With DFT-r2SCAN, we obtain for the (C_{As} + As_{Ga}) complex in zinc-blende gallium arsenide (defect charge of +1) a Bader partial charge q on one arsenic atom lying 1.0 Å from the defect center of 0.35 e, a Ga Bader charge averaged over 3 atoms located 2.6 Å from the center of the defect of 0.80 e, an As Bader charge averaged over 3 atoms located 3.1 Å from the center of the defect of -0.45 e, an As Bader charge averaged over 6 atoms located 4.1 Å from the center of the defect of -0.67 e, an As Bader charge averaged over 2 atoms located 4.8 Å from the center of the defect of -0.66 e and a Ga Bader charge averaged over 3 atoms located 5.2 Å from the center of the defect of 0.66 e. Calculations on O on As's site next to a vacancy of Al in zinc-blende AlAs (F-43m) (charge -2, atom: As with 3 Al at 2.40 to 2.41 Å, 2.2 Å from the defect) with DFT-r2SCAN yield a ground-state Bader charge of As of -1.81 e and a defect-induced change in the Bader charge on arsenic of 0.18 e.